## ScGaO3 (space group P-3c1)
PBE0 results
calculated smallest direct gap: 5.54 eV
D_calc: 4.97 g/cm3
E_hull (compound itself excluded from the hull): 4 meV per atom